PBEsol predicts that tetragonal ordered AlP₀.₅As₀.₅ [P4̄m2] (uniaxial ε_[110] = +2%, ε_⊥ = 0) has a lowest zone-centre optic mode frequency (negative when imaginary) of 85.71 cm^-1.
mBJ predicts that orthorhombic La₃Ti₂N₃O₄ [Immm] has a calculated energy band gap of 1.71 eV.
PBEsol predicts that Ga4AlPAs4 [R3m] (-2% biaxial strain in the (0001) plane) has a lattice strain Δd/d_0 of the (0001) planes of 0.980 %.
rev-vdW-DF2 predicts that tetragonal PtNi₄Cu₅ [P4/mmm] has an average volume per atom of 11.7 Å^3/atom.
SevenNet-0 (machine-learned potential) predicts that tetragonal MgPd₂Sn₂ [P4/nmm] has an average volume per atom of 21.3 Å^3/atom.
PET-OMAD-S (machine-learned potential) gives cubic Ag₃Pt [Pm3̄m] (+2.25% biaxial strain parallel to (001)) a total energy per atom referenced to zero strain of 5.086 meV/atom and a ⟨σ_∥⟩ (tension positive) of 2.337 GPa.
PBE predicts that tetragonal KLiHI [P4mm] (+3% biaxial (100) strain at constant perpendicular cell length) (remark: doubtful) has an electron band mass of 0.62 m_e.
PBEsol predicts that Ti2GeO6 [C222] (-1.2% uniaxial strain along [100]) has a maximum first-shell Ge–neighbour separation r_max of 1.743 Å and a mean strain normal to the load axis of 0.452 %.
PBE predicts that hexagonal ZnS [P6₃/mmc] has a calculated energy band gap of 0.40 eV. Measurements on ZnS (sphalerite, F-43m) find a band gap of 3.6 eV (at Γ).
PBEsol predicts that rhombohedral ScZnAlO₄ [R3m] (-1% biaxial strain parallel to (0001)) (remark: without LO-TO splitting) has a highest phonon wavenumber at q = 0 (without LO–TO splitting) of 690 cm^-1.
LDA predicts that monoclinic RhCo₂ [C2/m] has a total magnetic moment per atom of 1.23 Bohr magnetons per atom.
r2SCAN gives Sr2OCl2 [Cmmm] (on the lattice of Sr2OBr2) an electron band mass of 0.45 m_e.
SevenNet-l3i5 (machine-learned potential) predicts that hexagonal RhCu [P6̄m2] (remark: without LO-TO splitting) has a highest phonon wavenumber at q = 0 (without LO–TO splitting) of 246 cm^-1.
r2SCAN gives rock-salt ScS [Fm-3m] an elastic stiffness c44 of 39.48 GPa, a ν_H of 0.260, a polycrystalline longitudinal elastic wave velocity v_l of 7.210 km s⁻¹, a shear sound speed (polycrystalline) of 4.104 km s⁻¹ and a Debye temperature from elastic constants of 521.5 K.
PBE+D3(BJ) gives In2Ga2Se3Te [P3m1] (+1.5% biaxial strain in the (0001) plane, other dimensions held) an average nearest-neighbour interatomic distance of 2.620 Å, a shortest Te nearest-neighbour distance of 2.799 Å and a maximum first-shell Te–neighbour separation r_max of 2.799 Å.
LDA gives monoclinic HfZrMo₄N₆ [C2/m] (in the unit cell of HfZrTi₄N₆) a D(E) averaged from about 0.4 eV below to about 0.4 eV above E_F of 0.510 states/eV per atom.